| formula | system | functional | remark | rate coefficient for ionization by electron impact (Maxwell–Boltzmann distribution, k_BT_e = 2 eV) [m³/s] | rate coefficient for ionization by electron impact (Maxwell–Boltzmann distribution, k_BT_e = 3 eV) [m³/s] | rate coefficient for ionization by electron impact (Maxwell–Boltzmann distribution, k_BT_e = 5 eV) [m³/s] | rate coefficient for ionization by electron impact (Maxwell–Boltzmann distribution, k_BT_e = 10 eV) [m³/s] |
|---|---|---|---|---|---|---|---|
| gaseous ScHEt2 | name: diethylhydridoscandium | binary-encounter-Bethe (BEB) theory on G0W0 levels//ωB97X-D3(BJ) | not checked against measurements | 8.6e-16 | 5.5e-15 | 3e-14 | 1.4e-13 |
| gaseous Hf(NiPr2)(OMe)3 | name: (diisopropylamido)trimethoxohafnium | binary-encounter-Bethe (BEB) theory on Hartree-Fock orbitals with an ωB97M-V threshold | not checked against measurements | 8.7e-16 | 6.1e-15 | 4e-14 | 2.2e-13 |
| gaseous AlCl3(NH3) | name: amminetrichloroaluminium | binary-encounter-Bethe (BEB) theory on G0W0 levels//ωB97X-D3(BJ) | not checked against measurements | 3.1e-16 | 3.1e-15 | 2.2e-14 | 1.2e-13 |
| gaseous Ge(NH2)(dmamp) | name: amido(1-dimethylamino-2-methyl-2-propoxo)germanium | binary-encounter-Bethe (BEB) theory on G0W0 levels//ωB97X-D3(BJ) | not checked against measurements | 1.1e-15 | 7.1e-15 | 4.1e-14 | 2e-13 |